- Y3Si6N11 in P4bm: G₀W₀@r²SCAN (with r²SCAN's spin-orbit coupling added) computed least direct gap by G0W0 with spin-orbit coupling 4.86 eV, computed excess of the least direct gap over the band gap by G0W0 with spin-orbit coupling 0.05 eV
- CdZnS2 in P-4m2: G₀W₀@r²SCAN (with r²SCAN's spin-orbit coupling added) computed least direct gap by G0W0 with spin-orbit coupling 2.84 eV, computed excess of the least direct gap over the band gap by G0W0 with spin-orbit coupling 0.00 eV
- SiS in Cmc21: G₀W₀@r²SCAN computed least direct gap by G0W0 with spin-orbit coupling 1.26 eV, computed excess of the least direct gap over the band gap by G0W0 with spin-orbit coupling 0.10 eV
- CsSnSe3 in P-1: G₀W₀@r²SCAN (with r²SCAN's spin-orbit coupling added) computed least direct gap by G0W0 with spin-orbit coupling 2.33 eV, computed excess of the least direct gap over the band gap by G0W0 with spin-orbit coupling 0.10 eV
- Ga4SnSb2Te in I-42m: G₀W₀@r²SCAN (with r²SCAN's spin-orbit coupling added) computed least direct gap by G0W0 with spin-orbit coupling 0.54 eV, computed excess of the least direct gap over the band gap by G0W0 with spin-orbit coupling 0.00 eV
- Ge3As2P in C2/m: G₀W₀@r²SCAN (with r²SCAN's spin-orbit coupling added) computed least direct gap by G0W0 with spin-orbit coupling 1.55 eV, computed excess of the least direct gap over the band gap by G0W0 with spin-orbit coupling 0.08 eV
- ZnSiAsP in I212121: G₀W₀@r²SCAN (with r²SCAN's spin-orbit coupling added) computed least direct gap by G0W0 with spin-orbit coupling 1.98 eV, computed excess of the least direct gap over the band gap by G0W0 with spin-orbit coupling 0.06 eV
- full-Heusler Na2TlSb: G₀W₀@r²SCAN (with r²SCAN's spin-orbit coupling added) computed least direct gap by G0W0 with spin-orbit coupling 0.43 eV, computed excess of the least direct gap over the band gap by G0W0 with spin-orbit coupling 0.05 eV
- Sr3Ga2P4 in C2/c: G₀W₀@r²SCAN (with r²SCAN's spin-orbit coupling added) computed least direct gap by G0W0 with spin-orbit coupling 2.13 eV, computed excess of the least direct gap over the band gap by G0W0 with spin-orbit coupling 0.10 eV
- Ba2AuBi in Fm-3m: G₀W₀@r²SCAN (with r²SCAN's spin-orbit coupling added) computed least direct gap by G0W0 with spin-orbit coupling 1.06 eV, computed excess of the least direct gap over the band gap by G0W0 with spin-orbit coupling 0.29 eV
- alumotantite (AlTaO4): G₀W₀@r²SCAN (with r²SCAN's spin-orbit coupling added) computed least direct gap by G0W0 with spin-orbit coupling 5.64 eV, computed excess of the least direct gap over the band gap by G0W0 with spin-orbit coupling 0.13 eV
- Cs2NaGaP2 in Ibam: G₀W₀@r²SCAN (with r²SCAN's spin-orbit coupling added) computed least direct gap by G0W0 with spin-orbit coupling 2.48 eV, computed excess of the least direct gap over the band gap by G0W0 with spin-orbit coupling 0.02 eV
- YInTe3 in Cmc21: G₀W₀@r²SCAN (with r²SCAN's spin-orbit coupling added) computed least direct gap by G0W0 with spin-orbit coupling 1.50 eV, computed excess of the least direct gap over the band gap by G0W0 with spin-orbit coupling 0.00 eV
- NaInBr4 in P212121: G₀W₀@r²SCAN (with r²SCAN's spin-orbit coupling added) computed least direct gap by G0W0 with spin-orbit coupling 5.10 eV, computed excess of the least direct gap over the band gap by G0W0 with spin-orbit coupling 0.00 eV
- zabuyelite (Li2CO3) in C2/c: G₀W₀@r²SCAN computed least direct gap by G0W0 with spin-orbit coupling 9.73 eV, computed excess of the least direct gap over the band gap by G0W0 with spin-orbit coupling 0.15 eV
- lithiotantite (LiTa3O8): G₀W₀@r²SCAN (with r²SCAN's spin-orbit coupling added) computed least direct gap by G0W0 with spin-orbit coupling 5.69 eV, computed excess of the least direct gap over the band gap by G0W0 with spin-orbit coupling 0.08 eV
- Mg4Se3S in R3m: G₀W₀@r²SCAN (with r²SCAN's spin-orbit coupling added) computed least direct gap by G0W0 with spin-orbit coupling 4.57 eV, computed excess of the least direct gap over the band gap by G0W0 with spin-orbit coupling 0.00 eV
- Lu2PdO4 in Cmce: G₀W₀@r²SCAN (with r²SCAN's spin-orbit coupling added) computed least direct gap by G0W0 with spin-orbit coupling 1.98 eV, computed excess of the least direct gap over the band gap by G0W0 with spin-orbit coupling 0.03 eV
- Te2O5 in P21: G₀W₀@r²SCAN (with r²SCAN's spin-orbit coupling added) computed least direct gap by G0W0 with spin-orbit coupling 4.16 eV, computed excess of the least direct gap over the band gap by G0W0 with spin-orbit coupling 0.23 eV
- Lu2ZrO5 in C2/c: G₀W₀@r²SCAN (with r²SCAN's spin-orbit coupling added) computed least direct gap by G0W0 with spin-orbit coupling 6.52 eV, computed excess of the least direct gap over the band gap by G0W0 with spin-orbit coupling 0.09 eV
- MgCd2Se3 in Cmc21: G₀W₀@r²SCAN (with r²SCAN's spin-orbit coupling added) computed least direct gap by G0W0 with spin-orbit coupling 2.56 eV, computed excess of the least direct gap over the band gap by G0W0 with spin-orbit coupling 0.00 eV
- PdSO3 in P21/m: G₀W₀@r²SCAN (with r²SCAN's spin-orbit coupling added) computed least direct gap by G0W0 with spin-orbit coupling 3.09 eV, computed excess of the least direct gap over the band gap by G0W0 with spin-orbit coupling 0.22 eV
- HgBeSe2 in I-42d: G₀W₀@r²SCAN (with r²SCAN's spin-orbit coupling added) computed least direct gap by G0W0 with spin-orbit coupling 2.05 eV, computed excess of the least direct gap over the band gap by G0W0 with spin-orbit coupling 0.00 eV
- Ag2S3 in Fdd2: G₀W₀@r²SCAN (with r²SCAN's spin-orbit coupling added) computed least direct gap by G0W0 with spin-orbit coupling 2.08 eV, computed excess of the least direct gap over the band gap by G0W0 with spin-orbit coupling 0.04 eV
- AgCdInS3 in I-42d: G₀W₀@r²SCAN (with r²SCAN's spin-orbit coupling added) computed least direct gap by G0W0 with spin-orbit coupling 1.66 eV, computed excess of the least direct gap over the band gap by G0W0 with spin-orbit coupling 0.00 eV
- KGaTe2 in I4/mcm: G₀W₀@r²SCAN (with r²SCAN's spin-orbit coupling added) computed least direct gap by G0W0 with spin-orbit coupling 2.11 eV, computed excess of the least direct gap over the band gap by G0W0 with spin-orbit coupling 0.41 eV
- SrCaTi2O6 in Cmcm: G₀W₀@r²SCAN (with r²SCAN's spin-orbit coupling added) computed least direct gap by G0W0 with spin-orbit coupling 3.86 eV, computed excess of the least direct gap over the band gap by G0W0 with spin-orbit coupling 0.00 eV
- K2Mg2Si2O7 in P-31m: G₀W₀@r²SCAN computed least direct gap by G0W0 with spin-orbit coupling 8.65 eV, computed excess of the least direct gap over the band gap by G0W0 with spin-orbit coupling 0.00 eV
- ordered Mg0.75Zn0.25Se in P-43m: G₀W₀@r²SCAN (with r²SCAN's spin-orbit coupling added) computed least direct gap by G0W0 with spin-orbit coupling 3.88 eV, computed excess of the least direct gap over the band gap by G0W0 with spin-orbit coupling 0.00 eV
- Zn2TaN3 in Cmc21: G₀W₀@r²SCAN (with r²SCAN's spin-orbit coupling added) computed least direct gap by G0W0 with spin-orbit coupling 3.69 eV, computed excess of the least direct gap over the band gap by G0W0 with spin-orbit coupling 0.09 eV
- Mg3Nb6O11 in P-3m1: G₀W₀@r²SCAN (with r²SCAN's spin-orbit coupling added) computed least direct gap by G0W0 with spin-orbit coupling 1.65 eV, computed excess of the least direct gap over the band gap by G0W0 with spin-orbit coupling 0.48 eV
- K3SbSe4 in R3c: G₀W₀@r²SCAN (with r²SCAN's spin-orbit coupling added) computed least direct gap by G0W0 with spin-orbit coupling 3.24 eV, computed excess of the least direct gap over the band gap by G0W0 with spin-orbit coupling 0.00 eV